DFT results

Task: estimate the LDA result for Zn₂HgCdSe₄ (space group Pm, #6).
Answer: energy of mixing from CdZnSe2 and HgZnSe2 in the R3m structure -2.021 meV/atom

Q: What does PBE+D3(BJ) give for O substituting for N (site 2 of 2) in beta-Sn3N4 (space group P63/m) (1 in 16) (remark: doubtful: it includes the strain energy of another functional's geometry)?
A: The substitution energy is -2.3 eV.

Task: estimate the EAM (force field) result for TiCuAl (space group P3m1).
Answer: volume 16 Å³/atom

Task: estimate the GGA-PBEsol result for InScZnO4 (space group R3m).
Answer: electron effective mass 0.26 m_e